hexagonal La<sub>2</sub>O<sub>3</sub> (space group P-3m1), F on the O site (F<sub>O</sub>), charge 0, spin 1/2, on the O site with 6 La at a mean 2.73 Å, about C3v symmetry, nucleus: La with 7 O at 2.33 to 2.75 Å, 3.86 Å from the atom with the most spin, mean of 3 alike by DFT-HSE06 (remark: hardly checked against measurements for such a metal; this charge is never the stable one; the defect's images may have set the spin's place; the orbital term is left out, and may be large; the isotropic part lacks core polarization) -> ¹³⁹La isotropic hyperfine coupling constant 15.4 MHz, anisotropic ¹³⁹La hyperfine coupling constant b (A∥ = a + 2b) 0.33 MHz
gaseous RhI2⁻, anion of: rhodium diiodide by ωB97M-V//ωB97X-D3(BJ) -> ground state multiplicity M 3